Computed values

AgCrF3 (space group I4/mcm, No. 140), spins alternating (101) planes by PBE+U → density of states N(E) averaged over approximately E_F ± 0.2 eV 0.268 states/eV per atom, spin polarisation of the electronic states near the Fermi level -81.70 %, maximum site-projected spin moment 3.568 Bohr magnetons
NbWS2Se2, sheet, +0.75% biaxial strain in its plane by LDA → density of states N(E) averaged over approximately E_F ± 0.2 eV 0.515 states/eV per atom
NiAs-type NiTe (space group P63/mmc) by GGA-PBEsol → density of states N(E) averaged over approximately E_F ± 0.2 eV 0.588 states/eV per atom, average Fermi velocity 5.023 10⁵ m/s, ħω_p (directional average) 6.011 eV, basal-plane Drude plasma energy ħω_p 5.647 eV, bare c-axis plasma frequency ω_p,c 6.679 eV, direction-averaged resistivity scaling figure of merit (ρ_0λ) 8.133 10⁻¹⁶ Ω m²
ordered Zr0.5Ti0.5Se2 (space group P2/m, No. 10), +1.5% biaxial strain in the (100) plane by LDA (remark: doubtful) → density of states N(E) averaged over approximately E_F ± 0.2 eV 0.211 states/eV per atom